1. zinc-blende gallium(III) arsenide (#216), Si–vacancy complex (SiAs–VGa), charge -1, spin 1/2, about Cs symmetry, nucleus: As with 4 Ga at 2.45 to 2.47 Å, 3.99 Å from the atom with the most spin, mean of 2 alike: r2SCAN on HSE06 geometries (remark: this charge is never the stable one) ⁷⁵As nuclear quadrupole coupling constant 15.8 MHz, net spin within the atom's Voronoi cell 0.044 electrons